- amorphous Si3N4 with 4.3 NH2 and 4.3 NH per nm², reaction N-H* + HfCp(NMe2)3 → N-Hf(C5H5)(NMe2)2* + HNMe2 (HfCp(NMe2)3 = (cyclopentadienyl)tris(dimethylamido)hafnium) at a full inhibitor layer of butanoic acid (bound by nPrCOOH + NH2* → C4H7O2* + NH3; 4.3 per nm²), 1.16 nm² cell, gas at 10 Pa: transition-state theory on r²SCAN+rVV10 (remark: not checked against measurements; from a constrained structure, not a true saddle; its edge-sharing tetrahedra may be unusually reactive; one patch of a glass that a learned potential made; the final products' energy is unknown; the slab has a lower form; with estimated vibrations) log10 of the site-normalised net rate (s⁻¹) at 150 °C, parallel reactions not considered -59.9, log10 of the site-normalised net rate (s⁻¹) at 250 °C, parallel reactions not considered -49.3, log10 of the site-normalised net rate (s⁻¹) at 350 °C, parallel reactions not considered -42.0